First-principles data

| formula | symmetry | system | functional | result |
|---|---|---|---|---|
| BaSr2O3 | P-3m1 | Rb on Ba's site | the study of a defect (r²SCAN, against HSE06's band edges, with one trapped carrier's self-interaction removed) | ΔHf of the defect at EF = E_VBM + Eg/2 in its most favorable growth limit -0.61 eV; mid-gap defect formation energy minimised over sites and allowed chemical potentials -0.61 eV |
| germanium diselenide | Fdd2 | Sb at the Ge position | the study of a defect (r²SCAN+rVV10, against HSE06's band edges) | ΔHf of the defect at EF = E_VBM + Eg/2 in its most favorable growth limit 0.75 eV; mid-gap defect formation energy minimised over sites and allowed chemical potentials 0.75 eV |
| Bi4As2Se3 | P-3m1 | Al interstitial defect | the study of a defect (r²SCAN+rVV10, against HSE06's band edges) | ΔHf of the defect at EF = E_VBM + Eg/2 in its most favorable growth limit -0.02 eV; interstitial E_f at EF = Eg/2 (elemental chemical potential) -1.55 eV |
| hexagonal GST-147 | - | Be interstitial defect | the study of a defect (r²SCAN+rVV10, against HSE06's band edges) | ΔHf of the defect at EF = E_VBM + Eg/2 in its most favorable growth limit 1.48 eV; interstitial E_f at EF = Eg/2 (elemental chemical potential) 0.70 eV |
| α-yttrium disilicate | - | Se interstitial defect | the study of a defect (r²SCAN, against HSE06's band edges) | ΔHf of the defect at EF = E_VBM + Eg/2 in its most favorable growth limit 4.04 eV; interstitial E_f at EF = Eg/2 (elemental chemical potential) 4.04 eV |
| NbSb3O8 | P1 | Ge at the Sb position | the study of a defect (r²SCAN, against HSE06's band edges) | ΔHf of the defect at EF = E_VBM + Eg/2 in its most favorable growth limit 1.93 eV |
| Zn2TaN3 | Cmc21 | Cl interstitial defect | the study of a defect (r²SCAN, against HSE06's band edges) | ΔHf of the defect at EF = E_VBM + Eg/2 in its most favorable growth limit 5.58 eV; interstitial E_f at EF = Eg/2 (elemental chemical potential) 3.51 eV |
| La2MgO4 | Cmce | Sr on La's site | the study of a defect (r²SCAN, against HSE06's band edges, with one trapped carrier's self-interaction removed) | ΔHf of the defect at EF = E_VBM + Eg/2 in its most favorable growth limit -0.53 eV |
| wolframite-type scandium tantalate | - | Zr at the Ta position | the study of a defect (r²SCAN, against HSE06's band edges, with one trapped carrier's self-interaction removed) | ΔHf of the defect at EF = E_VBM + Eg/2 in its most favorable growth limit 0.05 eV; mid-gap defect formation energy minimised over sites and allowed chemical potentials 0.05 eV |
| ZrSnO4 | Cmmm | Y on Zr's site | the study of a defect (r²SCAN, against HSE06's band edges, with one trapped carrier's self-interaction removed) | ΔHf of the defect at EF = E_VBM + Eg/2 in its most favorable growth limit 1.03 eV |
| Sn3GeO8 | Immm | Cu interstitial defect | the study of a defect (r²SCAN, against HSE06's band edges) | ΔHf of the defect at EF = E_VBM + Eg/2 in its most favorable growth limit 0.75 eV; formation energy of interstitial Cu at mid-gap, referenced to elemental Cu 0.75 eV |
| tetragonal silver indium sulfide | - | W at the Ag position | the study of a defect (r²SCAN, against HSE06's band edges) | ΔHf of the defect at EF = E_VBM + Eg/2 in its most favorable growth limit 3.84 eV |
| Ba3Lu2O6 | I4/mmm | Li interstitial defect | the study of a defect (r²SCAN, against HSE06's band edges) | ΔHf of the defect at EF = E_VBM + Eg/2 in its most favorable growth limit -0.69 eV; formation energy of interstitial Li at mid-gap, referenced to elemental Li -1.04 eV |
| δ-tungsten trioxide | - | Fe interstitial defect | the study of a defect (r²SCAN, against HSE06's band edges) | ΔHf of the defect at EF = E_VBM + Eg/2 in its most favorable growth limit -2.57 eV; interstitial E_f at EF = Eg/2 (elemental chemical potential) -3.34 eV |
| BeSnP2 | I-42d | interstitial Li | the study of a defect (r²SCAN, against HSE06's band edges) | ΔHf of the defect at EF = E_VBM + Eg/2 in its most favorable growth limit 0.87 eV; interstitial E_f at EF = Eg/2 (elemental chemical potential) -0.18 eV |
| ZnInAsSe | R3m | As on Se's site | the study of a defect (r²SCAN+rVV10, against HSE06's band edges) | ΔHf of the defect at EF = E_VBM + Eg/2 in its most favorable growth limit -0.12 eV |